Computed values

Calculations on ilmenite-type SnZnO3 (-3% uniaxial deformation along [0001]) with DFT (r2SCAN) yield a hole mass (harmonic mean over directions) of 2.984 m_e, an energy relative to the unstrained cell of 6.222 meV/atom and a uniaxial stress, positive in tension of -5.519 GPa.
With DFT (r2SCAN), we obtain for tetragonal ZnPtC4N4 in P42/mcm, No. 132 (at a pressure of 3 GPa) a hole mass (harmonic mean over directions) of 7.756 m_e.
With DFT (r2SCAN), we obtain for Ba2TlNbO6 in Fm-3m (remark: doubtful) a hole mass (harmonic mean over directions) of 0.665 m_e.
Calculations on C16H14IN3Te2 in P1 with r2SCAN+D3(BJ) (remark: doubtful) yield a hole mass (harmonic mean over directions) of 2.550 m_e.
With hybrid DFT (HSE06), we obtain for AlN (under +3% shear between [1-100] and [11-20]) (remark: doubtful: the result may have an error that comes from the set-up or the analysis) a hole mass (harmonic mean over directions) of 0.684 m_e.
Calculations on rhombohedral B5PAs3Sb in R3m, No. 160 (ε_biax = -0.5% in the (0001) plane) with TASK yield a hole mass (harmonic mean over directions) of 0.247 m_e.
Calculations on RbAu2PSe4 in I222 with rev-vdW-DF2 yield a hole mass (harmonic mean over directions) of 0.720 m_e.
Calculations on rhombohedral MgBa2N6C6O6 in R-3, No. 148 with mBJ yield a hole mass (harmonic mean over directions) of 4.726 m_e.